P6₃/mmc Zr₃Al₃C₅ (0001) on top of I4₁/amd ScPO₄ (100) / r2SCAN+rVV10 / shortest interatomic distance across the interface: 1.85 Å / interfacial dipole energy: -1.05 eV
Fddd TiSi₂ (111) on top of Fm-3m SrO (100) / r2SCAN+rVV10 / shortest interatomic distance across the interface: 1.73 Å / interfacial dipole energy: 3.04 eV